At the HSE06 on r2SCAN geometries level, an In atom (bonded to 5 O and 1 H; to 6 O without the defect; 2.00 Å from the defect) at interstitial H (charge -1; as H on metal; nearest metals In at 2.0 Å, In at 2.0 Å, Zn at 2.4 Å, Zn at 2.9 Å and In at 3.1 Å) in low-density amorphous InGaZnO$_{4}$ (5.53 g/cm³) (remark: such values missed their lab check, which had only other elements; a learned potential made the glass; usually not the lowest form at this charge) shows a quadrupole coupling constant C_Q of ¹¹⁵In of -214 MHz.